| Compound | Space group | Case | Method | Remark | Result |
|---|---|---|---|---|---|
| InBSb2 | No. 160 | - | PBE | - | density of states within about 0.2 eV of the Fermi level 0.179 states/eV per atom; mean Fermi velocity 4.340 10⁵ m/s |
| CdPbSeTe | No. 160 | under uniaxial strain of +1.6% in the [0001] direction | PBEsol0 | - | calculated smallest direct gap 1.807 eV |
| NbTaO5 | No. 10 | shear strain of +2.25% between the [001] and [010] directions | r2SCAN | doubtful: the cells may differ in a second way, such as a distortion that only some of them made, so their differences needn't come from the stated change | calculated band gap 2.27 eV |
| MgB2H8 | No. 102 | biaxially strained by +1% in the (100) plane, cell otherwise fixed | optB86b-vdW | - | mean electron mass 0.63 m_e |
| PZT 50/50 (Pb2ZrTiO6) | No. 107 | (001) in-plane biaxial strain of -1.6% | PBEsol | - | volume 13.3 Å³/atom |
| Ti2HfBa3O9 | No. 99 | - | MACE-MPA-0 (machine-learned potential) | without LO-TO splitting | top optical phonon 743 cm-1 |
| In2NAs | No. 115 | - | LDA | - | mean Fermi velocity 2.717 10⁵ m/s |
| ordered Ge0.875Si0.125 | No. 156 | - | SevenNet-0 (machine-learned potential) | - | energy of formation 0.00 eV/atom |